| compound | space group | system | method | remark | result | experiment |
|---|---|---|---|---|---|---|
| AsSeF | P63mc | - | BLYP | doubtful: it relaxed to a cell whose proportions differ from the given one's by over 8% | harmonic average of the effective mass of holes over crystal directions 2.236 m₀ | - |
| CdHg2Zn2S5 | C2221 | - | GGA-PBEsol | - | harmonic average of the effective mass of holes over crystal directions 0.196 m₀ | - |
| C8H14O4 | P1 | under 1 GPa pressure | rVV10 | doubtful | harmonic average of the effective mass of holes over crystal directions 3.783 m₀ | - |
| In4SnSe4 | Pa-3 | - | r2SCAN+D3(BJ)-ATM | - | harmonic average of the effective mass of holes over crystal directions 0.371 m₀ | - |
| 2H-BaNiO3 | P63/mmc | -1% biaxial strain in the (11-20) plane | r²SCAN | - | harmonic average of the effective mass of holes over crystal directions 2.041 m₀; strain energy 2.185 meV per atom; average in-plane stress (tensile positive) -2.371 GPa | - |
| AuCs4I2Cl | P-1 | - | PBEsol+D3 | doubtful | harmonic average of the effective mass of holes over crystal directions 2.683 m₀ | - |
| NiMnSe2O8 | P-3m1 | - | PBEsol+U | not the ground state; doubtful | harmonic average of the effective mass of holes over crystal directions 1.713 m₀ | - |
| RbBrCl2 | R-3m | biaxially strained by +2% in the (0001) plane | HSE | doubtful | harmonic average of the effective mass of holes over crystal directions 2.429 m₀ | - |
| C6H4N2O | P21/c | under 1 GPa pressure | HSE06+D3 | doubtful | harmonic average of the effective mass of holes over crystal directions 3.686 m₀ | - |
| ordered Hf0.25Zr0.75Se3 | Cm | - | r²SCAN | - | harmonic average of the effective mass of holes over crystal directions 0.570 m₀ | - |
| Cd3STe2 | Imm2 | -1% biaxial strain in the (001) plane | WC | - | harmonic average of the effective mass of holes over crystal directions 0.158 m₀; strain energy 0.730 meV per atom; average in-plane stress (tensile positive) -0.383 GPa | - |
| CHI3 | P63 | under 8 GPa pressure | LDA | - | harmonic average of the effective mass of holes over crystal directions 0.446 m₀ | - |
| C10H12O8 | P-1 | - | r2SCAN+D3(BJ) | doubtful | harmonic average of the effective mass of holes over crystal directions 5.504 m₀ | - |
| Li2AlGaSe2Te2 | P1 | - | AM05 | doubtful | harmonic average of the effective mass of holes over crystal directions 0.744 m₀ | - |
| C12H9NOS2 | P21/c | - | r2SCAN+D3(BJ) | - | harmonic average of the effective mass of holes over crystal directions 1.919 m₀ | - |
| ordered Ga0.5Al0.5Se | P-6m2 | biaxially strained by -3% in the (0001) plane | r2SCAN+rVV10 | - | harmonic average of the effective mass of holes over crystal directions 0.435 m₀; median photon energy of the optical transitions 5.490 eV; strain energy 18.36 meV per atom; average in-plane stress (tensile positive) -4.151 GPa | - |
| C2Cl4N3P | Cmcm | -2% uniaxial strain along [001] | r2SCAN+D3(BJ) | - | harmonic average of the effective mass of holes over crystal directions 1.857 m₀; strain energy 0.834 meV per atom; σ (uniaxial, tension positive) -0.756 GPa | - |
| Mg4CdZnS6 | P2/m | - | SCAN | - | harmonic average of the effective mass of holes over crystal directions 0.793 m₀ | - |
| ordered Hf0.5Zr0.5O2 | Cmmm | +2.25% [100]/[001] shear strain | r²SCAN | - | harmonic average of the effective mass of holes over crystal directions 1.942 m₀; strain energy 2.204 meV per atom; stress in shear 2.480 GPa | - |
| C6H23N3NiO7Te | P-1 | - | rVV10 | doubtful | harmonic average of the effective mass of holes over crystal directions 7.892 m₀ | - |
| Sr3Ga3Ge2TaO14 | P321 | biaxially strained by +1% in the (0001) plane | r2SCAN+D3(BJ) | doubtful | harmonic average of the effective mass of holes over crystal directions 3.170 m₀ | - |
| MgCd4S3Te2 | Cm | - | r²SCAN | doubtful | harmonic average of the effective mass of holes over crystal directions 0.370 m₀ | - |
| C6H16O4P2 | P-1 | under 8 GPa pressure | rVV10 | doubtful | harmonic average of the effective mass of holes over crystal directions 1.446 m₀ | - |
| Zn4MgS3Se2 | R3m | - | GGA-PBEsol | - | harmonic average of the effective mass of holes over crystal directions 0.360 m₀ | - |
| C20H28Se4 | P-1 | at the lattice parameters of C20H28S4 | TM | - | harmonic average of the effective mass of holes over crystal directions 1.233 m₀ | - |
| NbRb3O4 | I-42m | biaxially strained by +4.5% in the (100) plane | SCAN | doubtful | harmonic average of the effective mass of holes over crystal directions 4.351 m₀ | - |
| 2H-silicon | - | +1.5% [11-20]/[0001] shear strain | GFN1-xTB (tight binding) | - | harmonic average of the effective mass of holes over crystal directions 0.377 m₀; strain energy 0.536 meV per atom; stress in shear 0.520 GPa | unstrained Si (diamond, Fd-3m): hole mass = 0.52 m_e (300 K) |
| SrLi2GeSe4 | I-42m | under 0.5 GPa pressure | SCAN | - | harmonic average of the effective mass of holes over crystal directions 0.636 m₀ | - |
| PbH4 | C2/c | at 2 GPa | r2SCAN+D3(BJ) | doubtful | harmonic average of the effective mass of holes over crystal directions 0.922 m₀ | - |
| ZnMg3CsSbAs2 | Pmm2 | - | GGA-PBEsol | - | harmonic average of the effective mass of holes over crystal directions 0.300 m₀ | - |
| PbCs2Br4 | C2/m | - | r²SCAN | doubtful | harmonic average of the effective mass of holes over crystal directions 1.925 m₀ | - |
| Ga2In4Se5S | P3m1 | under 6 GPa pressure | vdW-DF | - | harmonic average of the effective mass of holes over crystal directions 0.193 m₀ | - |